Computed values

AlAs/In0.125Al0.875As (substrate: In0.625Ga0.375P(110)) by HSE06 with spin–orbit coupling → band offset CBM(In0.125Al0.875As) − CBM(AlAs) 0.053 eV, band offset VBM(AlAs) − VBM(In0.125Al0.875As) -0.065 eV, calculated band gap Eg of AlAs 1.959 eV, calculated band gap Eg of In0.125Al0.875As 1.947 eV